First-principles data

Task: estimate the rev-vdW-DF2 result for La$_2$Pd$_2$SnAs (P-6m2).
Answer: volume 25 Å³/atom

Q: What does r2SCAN meta-GGA give for SrCu$_2$ (P6/mmm)?
A: The volume is 22 Å³/atom.